Computed values

Compound; Space group; Case; Functional; Remark; Result
Fe-Ir compound FeIr3; Pm-3m; -; PBEsol; not the ground state; magnetic moment per atom 0.8 μB/atom
TaHf2NbC4 (tantalum hafnium niobium carbide); Pmmm; -; PBEsol; -; formation energy from the elements 0.1 eV atom⁻¹
Sb2O2ClBr; -; sheet; HSE06; -; VBM depth below vacuum 7.3 eV
HfZrSe4; -; sheet, +1% uniaxial strain along a shortest lattice vector; rVV10; doubtful; CBM effective mass 0.29 mₑ
SbB5N6; Amm2; at the lattice parameters of AlB5N6; PBE+D3(BJ); -; "average nearest-neighbor distance ⟨d_NN⟩ 1.463 Å; average Sb-site bond length (3 nearest neighbors) 1.873 Å"
Zn4MgSeTe4; Imm2; +2.4% [001] uniaxial strain, lateral dimensions fixed; PBE; -; "hole effective mass (harmonic mean over directions) 0.220 mₑ; E_strain 2.942 meV per atom; axial stress under uniaxial loading (tensile positive) 1.424 GPa"
CoGe2 (cobalt germanide); Cmce; P = 8 GPa; PBEsol; -; "longest Ge–neighbour distance in the first coordination sphere 2.936 Å; (V − V_0)/V_0 -4.706 %"
RuNiSi4; P4/mmm; -; PBE; -; "lattice parameter a 3.882 Å; unit cell dimension c 5.676 Å; ρ 5.282 g/cm3; average nearest-neighbor distance ⟨d_NN⟩ 2.375 Å; min. Si–1NN distance 2.360 Å; longest Si–neighbour distance in the first coordination sphere 2.991 Å"